DFT results

crystal, space group, functional, calculated excess of the least direct gap over the band gap by DD-RSH-CAM [eV]
NaZnP, P4/nmm, DD-RSH-CAM with spin-orbit coupling, 0.00
tetragonal Tl2HgGeSe4, I-42m, DD-RSH-CAM with spin-orbit coupling, 0.00
cubic Li2Mg3Te4, P-43m, DD-RSH-CAM with spin-orbit coupling, 0.00
InHfSe3, P-3m1, DD-RSH-CAM with spin-orbit coupling, 0.77
orthorhombic MgAl7P7Te, Pmc21, DD-RSH-CAM with spin-orbit coupling, 0.00
monoclinic LuAlB2O6, C2/c, DD-RSH-CAM with spin-orbit coupling, 0.19
Rb2SeCl6, Fm-3m, DD-RSH-CAM with spin-orbit coupling, 0.29
PCl3, P-1, DD-RSH-CAM, 0.27
cubic cesium hexachloroselenate(IV) (Cs2SeCl6), Fm-3m, DD-RSH-CAM with spin-orbit coupling, 0.23
Na2CN2, C2/m, DD-RSH-CAM, 0.22
ZnAl2Se4, I-4, DD-RSH-CAM with spin-orbit coupling, 0.00
NaPF6, R3, DD-RSH-CAM, 0.07